Computed values

| Crystal | Symmetry | System | Theory | Calculated band gap [eV] |
|---|---|---|---|---|
| Ag₂Al₅ | #12 | - | OFR2 | 0.00 |
| CdGeO₆Te | #149 | - | HSE06 | 3.74 |
| Pb4SSe2Te | I-42m | - | r2SCAN | 0.73 |
| BaSrCaFeO6 | F-43m | - | PBEsol | 0.00 |
| ZrPt7 | Fm-3m | - | r2SCAN+rVV10 | 0.00 |
| Fe₂La₃N₆ | #139 | in the La₃V₂N₆ lattice | r2SCAN | 0.00 |
| LaNiO₂ | #123 | +0.8% strain applied along the [001] axis | PBEsol+SOC | 0.00 |
| Al₁₀Cu₂MoW₃ | #123 | -1% equibiaxial strain in (001) | HSE06 | 0.00 |